DFT results

fcc Ir Σ7 (321)[-111] symmetrical tilt boundary containing S, most stable interstitial site, one solute atom per 0.83 nm² by r2SCAN meta-GGA (remark: this method missed its lab check) -> segregation energy from a substitutional site in bulk Ir (negative if bound) -0.92 eV